{"formula": "SrCaO2", "sg": "No. 164", "case": "P-3m1 ordering, 12% unlike pairs", "xc": "SCAN", "remark": "doubtful: it includes the strain energy of another functional's geometry", "energy relative to the P-3m1 order with 25% unlike pairs [meV/atom]": 0.679}